{"formula": "alpha-alumina", "case": "vacancy–N defect pair (VO–NO), charge +2, spin 1/2, about C1 symmetry, nucleus: Al with 4 O at 1.80 to 1.92 Å and 1 N at 1.92 Å, 1.92 Å from the atom with the most spin", "xc": "HSE06", "²⁷Al nuclear quadrupole coupling constant (NQCC) [MHz]": 10.2, "quadrupole asymmetry parameter": 0.81, "Voronoi spin population of the atom [electrons]": -0.005, "s contribution to the site's PAW-sphere spin magnetisation [electrons]": -0.002, "N_p↑ − N_p↓ in the atom's PAW sphere [electrons]": -0.004}